Task: estimate the r2SCAN on HSE06 geometries result for C incorporated on the O sublattice (C_O) in monoclinic gallium sesquioxide (charge +3, spin 1/2, on the O site with 3 Ga at a mean 1.91 Å, about C1 symmetry, nucleus: Ga with 3 O at 1.81 to 1.86 Å and 1 C at 2.01 Å, 2.01 Å from the atom with the most spin) (remark: this charge is never the stable one; the isotropic part lacks core polarization; in a test radical the isotropic part was over 25% off the all-electron value).
Answer: A_iso(⁶⁹Ga) 32.3 MHz and Ga-69 dipolar hyperfine constant A_dip (A∥ = A_iso + 2A_dip) 15.4 MHz

Task: estimate the DD-PBE0 on HSE06 geometries result for P incorporated on the O sublattice (P_O) in InGaZnO4 (indium gallium zinc oxide) in No. 10 (Ga and Zn ordered in rows, charge 0, spin 1/2, on the O site with 2 Ga and 2 Zn at a mean 2.03 Å, about Cs symmetry, nucleus: Ga with 3 O at 1.84 to 1.90 Å and 1 P at 2.21 Å, 2.21 Å from the atom with the most spin, mean of 2 alike) (remark: this charge is never the stable one; the isotropic part lacks core polarization).
Answer: A_iso(⁶⁹Ga) -69.9 MHz and Ga-69 dipolar hyperfine constant A_dip (A∥ = A_iso + 2A_dip) -1.85 MHz

Q: What does r2SCAN on HSE06 geometries give for Mn incorporated on the Ga sublattice (Mn_Ga) in alpha-gallium mononitride (charge +2, spin 1, about C3v symmetry, nucleus: Ga with 4 N at 1.93 to 2.04 Å, 3.21 Å from the atom with the most spin, mean of 3 alike) (remark: the isotropic part lacks core polarization; in a test radical the isotropic part was over 25% off the all-electron value)?
A: The A_iso(⁶⁹Ga) is 21.2 MHz and the Ga-69 dipolar hyperfine constant A_dip (A∥ = A_iso + 2A_dip) is 2.07 MHz.